Calculated properties

AuCuIn₂Te₄ [I4̄] by r2SCAN+D3(BJ) (remark: doubtful: the gap is so narrow that the bands may be crossed or inverted) => calculated smallest direct gap 0.118 eV
In₂Te₅ [I4/m] by HLE16 => mean electronic relative permittivity 9.732, long-wavelength refractive index (mean over directions) 3.120
ZrTiGe [P6̄2m] by DFT-r2SCAN => resistivity from phonons at 300 K (in the basal plane) 85.60 μΩ cm, resistivity from phonons at 300 K (along c) 19.10 μΩ cm, electron-phonon coupling constant λ 0.206, electrons' mean free path at 300 K 6.503 nm
CaLuS₂ [P6₃/mmc] by DFT-PBEsol => volume 20 Å³/atom
SrZrSO₆ [P312], [112̄0], [0001] shear strain component = +3.6% by DFT-r2SCAN => lowest optical phonon at the zone centre (negative if imaginary) 51.25 cm⁻¹, mean electronic relative permittivity 3.475, long-wavelength refractive index (mean over directions) 1.864
Ti₄AgC₂Sb [P6̄m2] by DFT-PBEsol => elastic constant C33 252.7 GPa, elastic constant C44 48.36 GPa, Poisson's ratio (Hill average) 0.307, longitudinal speed of sound in a polycrystal 5.885 km/s, transverse speed of sound in a polycrystal 3.103 km/s, elastic Debye temperature 426.9 K
Sn₂Cd₄SeTe₅ [P3m1] by PET-MAD-S 1.6 (machine-learned potential) => elastic constant C44 23.21 GPa, Poisson's ratio (Hill average) 0.307, longitudinal speed of sound in a polycrystal 3.344 km/s, transverse speed of sound in a polycrystal 1.764 km/s, elastic Debye temperature 191.8 K
Zr₄PdAu [I422] by DFT (LDA) (remark: without LO-TO splitting) => top optical phonon 246 cm-1
RhInSn [Ima2] by BEEF-vdW => energy of formation -0.3 eV/atom
Y4N3 [Pm-3m] by DFT-PBEsol => energy of formation -1.5 eV/atom
CuAg₂VTe₄ [P4̄2m] by DFT-r2SCAN => energy of formation -0.3 eV/atom
Sr₂TiAlO₆ [Fm3̄m] by HISS => calculated band gap 0.0 eV